DFT results

Calculations on the nitrogen-on-oxygen substitutional defect in amorphous indium-gallium-zinc oxide (In:Ga:Zn molar ratio of 5:1:6) (at an O site originally bonded to Ga at 1.83 Å, Zn at 1.90 Å, In at 2.20 Å) with DFT (r2SCAN) (remark: a learned potential made the glass; not checked against measurements, and a related check on crystals missed; a single hole may be bound too weakly; one site in one model) yield a donor level (+/0) below Ec of -0.03 eV, an acceptor level (0/-) below Ec of -0.14 eV, a donor level (+/0) above Ev of 0.97 eV and an acceptor level (0/-) above Ev of 1.08 eV. Calculations on the P_Mg defect in periclase (magnesium monoxide) (charge +3, no free-carrier scattering, 1e20 defects/cm³) with HSE06 (partly with r2SCAN force constants) + T-matrix and Boltzmann transport (remark: the same calculation in r2SCAN missed its lab check on dopants that give free carriers; the defect's scattering is probably a little low) yield a decrease in the lattice contribution to the thermal conductivity at room temperature of 21 % and an additional thermal resistivity at room temperature of 4.9 m K/kW.